Computed values

| crystal | method | remark | minimum activation energy for surface diffusion by hopping [eV] |
|---|---|---|---|
| single Mo atom adsorbed on the Cu(111) surface at 1/4 ML Cl coverage | r2SCAN+rVV10 | not checked against measurements; the search for paths was incomplete; a lower route may have been missed; the adatom is metastable, as it's lower once it enters or rearranges the surface; it may sink or react before it hops; functionals disagree on its spin; the added element's arrangement is assumed | 0.174 |